Simulation summary

| formula | space group | functional | result |
|---|---|---|---|
| magnesium dodecahydrododecaborate (MgB12H12) | Cc, monoclinic | r2SCAN+rVV10 | electrons per atom (filled shells, B 2p) 2.5; band centre from the valence band top (filled shells, B 2p) -2.70 eV; electrons per atom (filled shells, H 1s) 1.0; band centre from the valence band top (filled shells, H 1s) -2.87 eV |
| Ga3NiSr4 | Pmm2, orthorhombic | DFT-r2SCAN | shear modulus 15.6 GPa; Young's modulus 40.3 GPa; Poisson ratio 0.29; density 4.29 g/cm³; hydrostatic bulk modulus 30.5 GPa; universal anisotropy index 1.5 |